low-density a-InGaZnO4 model with ρ = 4.75 g·cm⁻³, Ga atom (with a share of the trapped electrons; neighbours O at 1.83, 1.88 and 1.88 Å; nearest metal In at 2.74 Å; 6.31 Å from the defect) at interstitial H (charge -1; as a hydroxyl; nearest metals In at 2.7 Å, In at 2.8 Å, In at 2.8 Å, Ga at 2.8 Å and Ga at 2.9 Å) / r2SCAN meta-GGA (remark: a learned potential made the glass; it may ionize in a larger cell; metals trap two of the electrons, and in HSE06 such forms are almost never as stable as charge +1; includes a lasting rearrangement of the glass) / change in atomic-sphere s occupancy Δns (same atom, with the defect minus without) 0.07